{"compound": "gaseous TiCl(OH)3⁻", "system": "doublet, anion of: chlorotrihydroxotitanium", "method": "ωB97X-D3(BJ)", "widest angle at titanium between two Ti–O bonds [deg]": 117}